Calculated properties

PbZnCd2SSe3 [Pm] was studied in AM05 (remark: doubtful: it includes the strain energy of another functional's geometry), where its PbCd3SSe3–PbZn3SSe3 mixing energy (Pmm2 endmembers as reference) equals 1.234 meV/atom.